Computed values

[vdW-DF-cx+SOC] Mg₂CoIrSn₂ (space group P4̄m2) (remark: doubtful: it includes the strain energy of another functional's geometry): ΔH_mix relative to MgCoSn (P4/nmm) and MgIrSn (P4/nmm) = 3.876 meV/atom